{"compound": "InGeBi", "space_group": "Cm", "method": "HSE06", "remark": "without LO-TO splitting", "top zone-centre optical mode [cm^-1]": 98}
{"compound": "Hf1 Nb4", "space_group": "R-3m", "method": "PET-OMAD-S (machine-learned potential)", "remark": "without LO-TO splitting", "top zone-centre optical mode [cm^-1]": 162}